Computed values

When an O-on-S substitution complexed with a W-on-Mo substitution (O_S–W_Mo) in 2H-MoS₂ (2H polytype, at the measured lattice, charge 0, Cs symmetry, local vibrational mode: the highest of 3) is calculated with DFT (r2SCAN), the share of the mode's kinetic energy (on the defect's O) is 0.86, the share of the mode's kinetic energy (on a Mo 2.08 Å from the defect's O, the higher in share of 2 such) is 0.03, the share of the mode's kinetic energy (on a Mo 2.08 Å from the defect's O, the lower in share of 2 such) is 0.02 and the angle of the motion from the c axis (for the defect's O) is 10 degrees.